r2SCAN+rVV10 predicts that bare HfN(100) following fluorine adsorption, 7.4 × 10¹⁴ cm⁻² F added (0.81 nm² cell) (remark: r2SCAN+rVV10's magnetism here may be an artefact) has a mean Bader charge (added F bonded to 1 Hf) of -0.68 e and a mean F-Hf bond length (added F bonded to 1 Hf) of 1.886 Å.
r2SCAN+rVV10 gives reconstructed hydroxylated tetragonal SrTiO3(001) with SrO termination, μ2-OH bridging two Sr plus lattice OH, after substitution of 3.3 OH/nm² by Br (1.21 nm² cell) a mean Bader charge (added Br bonded to 2 Sr) of -0.76 e and a mean Br-Sr bond length (added Br bonded to 2 Sr) of 3.073 Å.
r2SCAN+rVV10 predicts that I-covered Ge(100) at 7.8 I atoms/nm², starting from the clean p(2×2) buckled-dimer surface (1.28 nm² cell) (remark: a rebuilt layer, which a real surface needn't reach) has a mean Bader charge (added I bonded to 1 Ge) of -0.30 e and a mean I-Ge bond length (added I bonded to 1 Ge) of 2.551 Å.
r2SCAN+rVV10 predicts that hydroxylated monoclinic ZrO2(001), with 7.5 bridging OH per nm², after adsorbing 5.6 HCl per nm² (1.07 nm² cell) (remark: a rebuilt layer, which a real surface needn't reach) has a mean Bader charge (added Cl bonded to 1 Zr) of -0.71 e and a mean Cl-Zr bond length (added Cl bonded to 1 Zr) of 2.637 Å.